Computed values

Ru6AlSi (P4/mmm) by r2SCAN+rVV10 → cell volume per atom 13.4 Å³ per atom
Zr2Ir (I4/mcm), applied [100]–[001] shear of +1.5% by PET-OMat-S (machine-learned potential) → lowest optical phonon frequency at Γ (imaginary shown as negative) 90.43 1/cm
LuYO3 (P2_1/m) by r2SCAN+D3(BJ) → static dielectric constant κ 11.7
Hg2SeTe (Pmn2_1) by r²SCAN → formation energy per atom -0.22 eV/atom
BaMgCu2Si2 (P-3m1) by r2SCAN+SOC → cell volume per atom 19.5 Å³ per atom
Cu2SiO4 (I-42d), +0.8% isotropic strain within the (001) plane by PBEsol+DMFT → long-time d-shell moment in the paramagnet (maximum over sites) 0.956 μ_B, highest instantaneous on-site magnetic moment of the d electrons 0.981 μ_B
Ca2ZnO2Br2 (C2/m) by r2SCAN+D3(BJ)-ATM → formation energy per atom -2.48 eV/atom
ScMn2Si2 (I4/mmm) by SCAN+rVV10 → electronic DOS in a window of about ±0.4 eV centered on the Fermi energy 0.516 states/eV per atom, electron spin polarization in an energy window around EF -20.82 %, largest atomic spin magnetic moment 2.369 μ_B
TiIr2Zn (P4/mmm) by GGA-PBEsol → resistivity ρ at 300 K 9.5 uOhm cm
K2BaSnI6 (R3) by AM05 → formation energy per atom -1.34 eV/atom
LuSc2InN (P4/mmm) by WC → cell volume per atom 18.1 Å³ per atom
FrInO2 (I-42d), +1% strain applied along the [100] axis by r²SCAN → c-axis length 8.481 Å, density 7.007 g/cc, average distance from each atom to its closest neighbor 2.329 Å, min. O–1NN distance 2.061 Å, longest O–X distance (X = first-shell neighbor) 2.064 Å, average strain perpendicular to the loading direction -0.462 %
Ba2SrSeO6 (Fm-3m), cell parameters taken from Ba2CaSeO6 by MS2 → computed direct gap Eg,dir 3.704 eV
BaCaSeS (P1) by HSE → cell volume per atom 29.4 Å³ per atom
greenockite (CdS), -1% strain applied along the [0001] axis by r²SCAN → computed direct gap Eg,dir 1.663 eV [experiment: unstrained CdS (wurtzite, P63mc): band gap 2.42 eV (at Γ)]
Ta2Nb2CN (P3m1), +1% biaxial strain in the (11-20) plane by PET-OMat-S (machine-learned potential) → strain energy per atom 3.768 meV atom⁻¹, average in-plane normal stress (+ tensile, − compressive) 4.275 GPa
Hf2SnSe6 (P-3m1), +0.5% isotropic strain within the (0001) plane by r2SCAN+D3(BJ) → lowest optical phonon frequency at Γ (imaginary shown as negative) 17.11 1/cm
LuScCu2O2Te2 (P4mm) by PBEsol+U+D3(BJ)-ATM → stiffness matrix element C13 60.31 GPa, stiffness matrix element C33 139.9 GPa, stiffness matrix element C44 32.01 GPa, polycrystalline Poisson's ratio ν (Hill average) 0.304, polycrystalline longitudinal sound velocity 4.392 km s⁻¹, isotropic aggregate VS 2.332 km s⁻¹
SrCuSn (P6_3/mmc), cell parameters taken from SrCuGe by r²SCAN → electronic DOS in a window of about ±0.2 eV centered on the Fermi energy 0.594 states/eV per atom
CsGaS2 (R-3m) by r²SCAN → static dielectric constant κ 18.3
ZrIr2Zn (P4/mmm), under biaxial strain of +1.5% in the (110) plane, other dimensions fixed by WC → electronic DOS in a window of about ±0.2 eV centered on the Fermi energy 0.238 states/eV per atom, mean Fermi velocity ⟨vF⟩ 5.596 10⁵ m/s
InAl2P2Sb (I-4m2) by GGA-PBEsol → formation energy per atom -0.25 eV/atom
SrIn2S2Se2 (Cccm) by HSE → computed energy gap 2.90 eV
LuNi2Ge2 (Fmmm) by GGA-PBEsol → cell volume per atom 15.2 Å³ per atom
Pb2Cd2S3Te (Cm), +0.8% uniaxial strain along [010] by GGA-PBEsol (remark: doubtful: this method may have relaxed the cell to another structure than the given one) → computed direct gap Eg,dir 0.782 eV
YTlSe2 (R-3m) by AM05 → computed direct gap Eg,dir 1.880 eV
Sn3Si2Ge (Imm2) by GFN1-xTB (tight binding) → Voigt–Reuss–Hill shear modulus 20.48 GPa, polycrystalline Young's modulus (Hill) 55.64 GPa, polycrystalline Poisson's ratio ν (Hill average) 0.358, Vickers hardness (empirical model) 3.093 GPa, polycrystalline longitudinal sound velocity 4.355 km s⁻¹, isotropic aggregate VS 2.047 km s⁻¹
MoN2 (P63/mmc), +1.2% uniaxial strain along [11-20] by r²SCAN → cell volume per atom 9.5 Å³ per atom
KRbCl2F2 (Cmcm) by mBEEF (remark: doubtful) → orientationally averaged effective hole mass (harmonic average) 4.165 m_0
ScZrF6 (Fm-3m) by HSE → cell volume per atom 17.5 Å³ per atom
HfSnS4 (P3m1), +4.5% strain applied along the [1-100] axis by HSE06+D3 → computed direct gap Eg,dir 2.640 eV, strain energy per atom 17.55 meV atom⁻¹, uniaxial stress (tension positive) 5.354 GPa
YScGaN3 (P3m1), +1% strain applied along the [1-100] axis by ωB97X → computed energy gap 6.43 eV